Computed values

When La(Hf) in o-hafnium oxide in Pca2₁, orthorhombic (charge 0, spin 1/2, about C1 symmetry, nucleus: O with 1 O at 2.08 Å, 2 Hf at 2.09 to 2.10 Å and 1 La at 2.32 Å, with the most spin) is calculated with PBEsol on HSE06 geometries (remark: a lower, rearranged state exists; the electron may be partly the host's own), the ¹⁷O A_iso is -36.1 MHz, the ¹⁷O anisotropic HFCC A_aniso (A∥ = A_iso + 2A_aniso) is -69.3 MHz, the e²qQ/h for ¹⁷O is -6.63 MHz and the N↑ − N↓ in the atom's Voronoi cell is 0.432 electrons.
We ran PBEsol on HSE06 geometries on the (Ga(Al) + N(O)) complex in θ-alumina (charge 0, spin 1/2, on the Al site with 4 O at a mean 1.77 Å and the O site with 3 Al at a mean 1.79 Å, about C1 symmetry, nucleus: O with 3 Al at 1.76 to 1.89 Å, 2.6 Å from the atom with the most spin) and found that its ¹⁷O A_iso is -19.1 MHz, its ¹⁷O anisotropic HFCC A_aniso (A∥ = A_iso + 2A_aniso) is -13.2 MHz, its e²qQ/h for ¹⁷O is 2.45 MHz and its N↑ − N↓ in the atom's Voronoi cell is 0.080 electrons.